First-principles data

Formula  Symmetry  System  Method  Remark  Result
Ti3Mo3C4Si2  P3m1  Hf on the Mo site (site 2 of 3), with 11.1% hafnium  PBEsol  -  lattice parameter a 3.051 Å; lattice parameter c 17.58 Å; average distance from the dopant site to its 3 nearest neighbors 2.210 Å; volume change per atom 1.167 %
ruthenium disulfide (RuS2)  Pnnm  (001) surface, slab thickness = 14.4 Å  r2SCAN  -  valence band maximum below the vacuum level 5.0 eV
IrRhAl2  P4/mmm  (110) surface, slab thickness = 8.4 Å  PBEsol  -  E_vac − E_F 5.0 eV
Sn2Si4C5Ge  Pm  Bi on the Sn site (4-fold site), 1 out of 4  LDA  -  density of states within about 0.4 eV of the Fermi energy 0.138 states/eV per atom
Pb6SeTe5  P-1  P substituting for Te (site 2 of 3), 1 in 10  PBE  -  substitution energy 1.5 eV
yellow thallium iodide  -  Te on the I site, 1 out of 12  optB88-vdW  doubtful  total spin magnetic moment of the cell 0.206 Bohr magnetons; maximum site-projected spin moment 0.100 Bohr magnetons
rutile-type manganese(II) fluoride  -  (001) surface, slab thickness = 8.3 Å  PBEsol  not the ground state; doubtful: differences from other cells or methods may come from unequal k-meshes, smearings or other settings  maximum site-projected spin moment 3.972 Bohr magnetons
vulcanite copper monotelluride  Pmmn  nanosheet, 1 ML  r²SCAN+D3(BJ)  -  E_form 0.0 eV per atom
orthorhombic palladium monogermanide  -  (010) surface, slab thickness = 8.9 Å  PBE  -  E_vac − E_F 4.5 eV
GaSb  -  (110) film, about 13 Å thick, with As for the outermost Sb  PBE  -  avg. NN distance r_NN 2.604 Å; distance between the outermost atomic planes 11.03 Å; minimum distance d_min from a substitution site to any atom in the rest of the slab 2.502 Å
gamma-MgH2  Pbcn  neutral H vacancy, 24-atom cell  r2SCAN  -  total spin magnetic moment of the cell 0.999 Bohr magnetons; maximum site-projected spin moment 0.045 Bohr magnetons
O3-NaScO2  R-3m  (11-20) surface, 6.3 Å film  PBEsol  -  electron affinity 1.5 eV
yttrium hafnate (Y2Hf2O7)  C2/m  -  PBEsol  -  cell volume per atom 16 Å^3/atom
titanium orthosilicate (TiSiO4)  Pmn21  (100) surface, slab thickness = 7.1 Å  PBE  -  calculated band gap 1.5 eV
Na6BiSbO8  P2  -  LAK  doubtful  hole effective mass (harmonic mean over directions) 4.766 m_0
LaYTa2O8  C2  -  r²SCAN+rVV10  doubtful: it includes the strain energy of another functional's geometry  E_form -3.6 eV per atom